Computed values

[HSE06] Ga₃AlBa₂O₈ (P1, triclinic): bulk modulus B0 = 79 GPa
[PBEsol] Bi₂Li₂RbK₃ (Pm, monoclinic): bulk modulus B0 = 14 GPa